## O on N's site with added H near the interface of Al2O3 on GaN(0001), 4.1 Å inside GaN from interface 1, Al2O3/GaN on the (0001) Ga face
r²SCAN results
remark: one site in one model; not checked against measurements
binding energy (positive if bound) relative to a free H atom (charge +1 before and after): -0.35 eV

## an N vacancy with added H near the interface of SiO2 on the polar faces of GaN, 1.3 Å into the GaN from interface 1, the Ga face, (0001), of GaN against SiO2
HISS results
remark: one site in one model; the defect moves or rebonds away from this site; includes a wider rearrangement of the stack; an unsure charge correction; the passivant doesn't stay bonded at the defect; its depth differs with its charge; not checked against measurements
binding energy (positive if bound) relative to a free H atom (Fermi level at the VBM of GaN): 3.58 eV

## substitutional N on the Si sublattice with added H, close to the interface of SiO2 on Si(001) (model 3), d_int = 0.8 Å (in a-SiO2, from interface #1)
HSE results
remark: one site in one model; includes a wider rearrangement of the stack; its rebonding leaves an atom further out short of a bond; not checked against measurements
binding energy (positive if bound) relative to a free H atom (charge 0 before and after): 3.18 eV
binding energy (positive if bound) relative to a free H atom (charge -1 before and after): 2.73 eV
binding energy (positive if bound) relative to a free H atom (Fermi level at the VBM of Si): 2.78 eV
binding energy (positive if bound) relative to a free H atom (Fermi level at mid-gap of Si): 3.18 eV
binding energy (positive if bound) relative to a free H atom (Fermi level at the CBM of Si): 2.95 eV

## N substituting for O, with H added, near the a-Al2O3/a-InGa3Zn2O8 interface, d_int = 6.3 Å (in a-InGa3Zn2O8, from interface #1)
r²SCAN results
remark: one site in one model; includes a wider rearrangement of the stack; an unsure charge correction; the passivant doesn't stay bonded at the defect; not checked against measurements
binding energy (positive if bound) relative to a free H atom (charge +5 before and after): 3.82 eV
binding energy (positive if bound) relative to a free H atom (charge +4 before and after): 3.06 eV
binding energy (positive if bound) relative to a free H atom (Fermi level at the VBM of amorphous InGa3Zn2O8): 4.44 eV
binding energy (positive if bound) relative to a free H atom (Fermi level at mid-gap of amorphous InGa3Zn2O8): 3.82 eV

## C on O's site with added H near the interface of amorphous HfO2 on amorphous InGa3Zn2O8, 1.9 Å into the amorphous InGa3Zn2O8 from interface 1
HISS results
remark: one site in one model; includes a wider rearrangement of the stack; an unsure charge correction; the passivant doesn't stay bonded at the defect; not checked against measurements
binding energy (positive if bound) relative to a free H atom (Fermi level at the VBM of amorphous InGa3Zn2O8): 6.01 eV
binding energy (positive if bound) relative to a free H atom (Fermi level at mid-gap of amorphous InGa3Zn2O8): 4.11 eV

## H-decorated O vacancy close to the interface of HfO2 on Ge(001), 0.4 Å from the upper (001) face of Ge, interface 1, into amorphous HfO2
HSE results
remark: one site in one model; includes a wider rearrangement of the stack; not checked against measurements
binding energy (positive if bound) relative to a free H atom (charge 0 before and after): 2.10 eV
binding energy (positive if bound) relative to a free H atom (Fermi level at the VBM of Ge): 4.02 eV

## N substituting for O, with H added, near the a-Al2O3/a-In3GaZn2O8 interface, d_int = 0.1 Å (in a-In3GaZn2O8, from interface #1)
r²SCAN results
remark: one site in one model; includes a wider rearrangement of the stack; its depth differs with its charge; not checked against measurements
binding energy (positive if bound) relative to a free H atom (charge +2 before and after): 3.58 eV

## W on Zn's site with added H near the interface of amorphous Al2O3 on amorphous InGaZn4O7, 2.7 Å into the amorphous InGaZn4O7 from interface 1
r²SCAN results
remark: one site in one model; includes a wider rearrangement of the stack; an unsure charge correction; not checked against measurements
binding energy (positive if bound) relative to a free H atom (Fermi level at the VBM of amorphous InGaZn4O7): 4.25 eV
binding energy (positive if bound) relative to a free H atom (Fermi level at mid-gap of amorphous InGaZn4O7): 3.59 eV
binding energy (positive if bound) relative to a free H atom (Fermi level at the CBM of amorphous InGaZn4O7): 2.93 eV

## an O vacancy with added H near the interface of amorphous Hf0.5Zr0.5O2 on amorphous SiO2, 1.2 Å into the amorphous Hf0.5Zr0.5O2 from interface 1
r²SCAN results
remark: one site in one model; a nearby site is lower; a lower state of another sort isn't counted; a lower structure may be missing; the passivant doesn't stay bonded at the defect; includes a wider rearrangement of the stack; not checked against measurements
binding energy (positive if bound) relative to a free H atom (Fermi level at the VBM of amorphous Hf0.5Zr0.5O2): 5.21 eV
binding energy (positive if bound) relative to a free H atom (Fermi level at mid-gap of amorphous Hf0.5Zr0.5O2): 3.10 eV

## N-for-O substitution with extra H near the interface of a-SiO2 capping a-InGaZnO4 (model 2), d_int = 3.5 Å (in a-InGaZnO4, from interface #2)
HISS results
remark: one site in one model; includes a wider rearrangement of the stack; the passivant doesn't stay bonded at the defect; its depth differs with its charge; not checked against measurements
binding energy (positive if bound) relative to a free H atom (charge +3 before and after): 3.45 eV

## B occupying a lattice site of Si with additional H near the interface between a film of Si4O5N2 and its Si(001) substrate, 1.1 Å deep in Si, measured from interface 1
HSE results
remark: one site in one model; not checked against measurements
binding energy (positive if bound) relative to a free H atom (charge 0 before and after): 3.45 eV
binding energy (positive if bound) relative to a free H atom (Fermi level at the VBM of Si): 2.66 eV
binding energy (positive if bound) relative to a free H atom (Fermi level at mid-gap of Si): 3.22 eV
binding energy (positive if bound) relative to a free H atom (Fermi level at the CBM of Si): 2.77 eV

## near-interface Ga dangling bond (three N neighbours) with an extra H, Si3N4 on polar-face Al0.25Ga0.75N, cation-polar (0001) Al0.25Ga0.75N/Si3N4 interface #1, site 0.6 Å into Al0.25Ga0.75N
r²SCAN results
remark: one site in one model; the defect moves or rebonds away from this site; a lower structure may be missing; not checked against measurements
binding energy (positive if bound) relative to a free H atom (Fermi level at the CBM of Al0.25Ga0.75N): 2.47 eV

## O vacancy with added H near the amorphous La2O3/amorphous SiO2 interface, d_int = 1.8 Å (in a-La2O3, from interface #1)
HSE results
remark: one site in one model; the defect moves or rebonds away from this site; a lower structure may be missing; the passivant doesn't stay bonded at the defect; includes a wider rearrangement of the stack; an unsure charge correction; not checked against measurements
binding energy (positive if bound) relative to a free H atom (Fermi level at the VBM of amorphous La2O3): 5.37 eV
binding energy (positive if bound) relative to a free H atom (Fermi level at mid-gap of amorphous La2O3): 3.01 eV

## arsenic-vacancy–hydrogen complex near the interface of Al2O3-capped cation-terminated In0.5Ga0.5As(001), In0.5Ga0.5As side, 2.0 Å from interface 1, i.e. the upper (001) face of In0.5Ga0.5As with cation termination meeting Al2O3
HSE results
remark: one site in one model; includes a wider rearrangement of the stack; the passivant doesn't stay bonded at the defect; not checked against measurements
binding energy (positive if bound) relative to a free H atom (charge -1 before and after): 1.22 eV
binding energy (positive if bound) relative to a free H atom (charge -2 before and after): 2.49 eV

## an O vacancy with added H near the interface of amorphous SiO2 on β-Ga2O3(-201), 1.0 Å into the β-Ga2O3 from interface 1
r²SCAN results
remark: one site in one model; a nearby site is lower; a lower state of another sort isn't counted; the passivant doesn't stay bonded at the defect; includes a wider rearrangement of the stack; its depth differs with its charge; not checked against measurements
binding energy (positive if bound) relative to a free H atom (Fermi level at the VBM of β-Ga2O3): 5.65 eV

## C on N's site with added H near the interface of pseudomorphic Al0.25Ga0.75N on GaN(0001), 4.2 Å inside GaN from interface 1, Al0.25Ga0.75N/GaN on the (0001) Ga face
r²SCAN results
remark: one site in one model; the passivant doesn't stay bonded at the defect; not checked against measurements
binding energy (positive if bound) relative to a free H atom (charge +1 before and after): 2.63 eV